DFT results

Compound; Case; Functional; d_min(B–C) at the defect [Å]
4H-SiC; pair made of a B dopant on a Si site and a Mg dopant on a Si site, 4H polytype, charge -2, C1 symmetry; HSE06 at r2SCAN's lattice; 1.665